First-principles data

formula & symmetry & method & result \\
\hline
Ca$_{3}$Cs$_{3}$H$_{2}$Cl$_{7}$ & P4/mmm & G0W0 from r²SCAN & calculated excess of the least direct gap over the band gap by G0W0, before the exciton 0.00 eV \\
potassium bismuth iron oxide KBiFe$_{2}$O$_{5}$ & P4/mmm & r²SCAN+rVV10 & volume 12.7 Å³/atom \\